crystal & method & remark & substitution energy E$_{sub}$ (Mg on the Mo site, elemental solid reference states) [eV] & segregation energy relative to the equivalent site 5.2 Å below the surface (negative if this site is favored) [eV] \\
\hline
Mg-doped Mo(111) (one substitutional Mg in the topmost layer) & RPBE on rescaled rev-vdW-DF2 geometries & the same calculation in rev-vdW-DF2 missed its lab check on pure metals & -0.79 & -2.09 \\